Calculated properties

Crystal; Space group; Case; Theory; Remark; Formation energy [eV]
AlMg3Pd12; P4/mmm; neutral Mg-site vacancy (V_Mg) (site 1 of 2), relative to the pure elements, supercell of 32 atoms; r2SCAN+rVV10; -; 3.2
HgSe2Te; C2/m; neutral Te antisite on the Hg site (Te_Hg), relative to the pure elements, supercell of 36 atoms; r2SCAN+D3(BJ); doubtful; 1.1
WSSe; Pnma; neutral W vacancy, 24-atom cell, from the pure elements; N12; doubtful: it includes the strain energy of another functional's geometry; 5.5
Al2Zn13; R-3m; neutral interstitial H (H_i), aluminum-rich, 30 atoms/cell; DFT-LDA; doubtful: it includes the strain energy of another functional's geometry; 1.0
As2Ga6NP3; Pm; neutral Ga antisite on the P site (Ga_P) (site 3 of 3), relative to the pure elements, supercell of 24 atoms; PET-OMAD-S (machine-learned potential); -; 2.1
La2Ir3Ga; R-3m; neutral Ga vacancy, 24-atom cell, from the pure elements; PET-OMAD-S (machine-learned potential); -; 2.6
Ge2SiTi5; Fmmm; neutral Ti-site vacancy (V_Ti) (14-fold site), relative to the pure elements, supercell of 32 atoms; HSE06 hybrid DFT; doubtful: it includes the strain energy of another functional's geometry; 2.5
Al3Ge2PtY3; P-62m; neutral Ge antisite on the Al site (Ge_Al), relative to the pure elements, supercell of 27 atoms; r2SCAN+SOC; doubtful: it includes the strain energy of another functional's geometry; 0.8
CrCu7; Fm-3m; neutral Cr antisite on the Cu site (Cr_Cu) (next to 12 Cu), copper-rich, 32 atoms/cell; optPBE-vdW; -; -0.1
CdSn5Te6; C2/m; neutral Sn-site vacancy (V_Sn) (site 2 of 3), relative to the pure elements, supercell of 36 atoms; GGA-PBEsol; -; 0.9
Pt6RhRu; P4/mmm; neutral interstitial C (C_i), relative to the pure elements, supercell of 32 atoms; TM; doubtful: it includes the strain energy of another functional's geometry; 1.5
Chevrel-phase Mo6S8Y; R-3; neutral S-site vacancy (V_S) (next to 3 Mo and 1 Y), relative to the pure elements, supercell of 30 atoms; DFT-LDA; doubtful: it includes the strain energy of another functional's geometry; 4.2